Computed values

rev-vdW-DF2 on r2SCAN+rVV10 geometries predicts that an isolated Se atom on suspended monolayer h-BN with one N monovacancy (the relaxed defect's two sides differ, and one is called the upper) (remark: r2SCAN+rVV10 missed the one such barrier measured; only between two bound sites, not for getting free; leaving the opening costs more; partly strain, at r2SCAN+rVV10's lattice constant) has a barrier to pass through the sheet from where it lands (from above) of 3.42 eV and a barrier to pass through the sheet from where it lands (from below) of 3.42 eV.

PBEsol + defect scattering theory predicts that Nb_i in cubic AlNb3 in No. 223 (one host Al atom pushed out of its lattice position) (remark: not checked against measurements; the lattice has imaginary phonons in one or more functionals; may not be converged with the cell's size; less reliable, as a host atom has left its site; may depend on the cell's size) has a dρ_0/dc (c → 0) of 71.8 μΩ cm per at.%.